{"compound": "hydroxylated anatase TiO2(001), with 4.7 terminal OH per nm²", "system": "reaction O-TiF3* + H2O → O-TiF2(OH)* + HF (co-reactant's ligand exchange; following O-H* + TiF4 → O-TiF3* + HF; the grafted Ti is bonded to one O and one OH of the surface), 1.28 nm² cell", "method": "r2SCAN+rVV10", "R(H-F) in the transition-state geometry, new bond [Å]": 1.04, "R(Ti-O) in the transition-state geometry, new bond [Å]": 1.91, "TS bond length of the O–H bond that is cleaved [Å]": 1.31, "TS bond length of the Ti–F bond that is cleaved [Å]": 3.58, "lower bound on the imaginary mode frequency at the first-order saddle point [cm-1]": 62}